Computed values

Mg₂CdZnTe₄ (Pm, #6) by HSE => calculated smallest direct gap 2.151 eV, hole mass (harmonic mean over directions) 0.339 m_e
Mg₂Al₂S₂Se₃ (P3̄m1, #164) by HSE06+D3(BJ) => calculated smallest direct gap 2.492 eV, hole mass (harmonic mean over directions) 0.545 m_e
high-pressure clinoenstatite (MgSiO3) (C2/c), +3.6% shear strain between [001] and [010] by SCAN0 => calculated smallest direct gap 7.955 eV; vs lab value: unstrained MgSiO3 (enstatite, Pbca): band gap 8.8 eV (300 K, normal-incidence specular reflectance)
silicon (C2/m, #12), +2.4% (010) biaxial strain by DD-r²SCANH => calculated smallest direct gap 1.583 eV; vs lab value: Si (Fd-3m): smallest direct gap 3.35 eV (298 K, unstrained, E0' transition at zone centre)